First-principles data

formula, symmetry, theory, remark, result
orthorhombic FeIr2, "Cmcm, no. 63", DFT-r2SCAN, -, Ir–Ir nearest-neighbor distance 2.64 Å; minimum Fe–Ir interatomic distance 2.65 Å
monoclinic K3ScSe6Tm2, "C2/m, no. 12", r²SCAN+rVV10, 4f levels left out, energy above hull (E_hull) 3 meV per atom; ρ_calc 4.99 g cm⁻³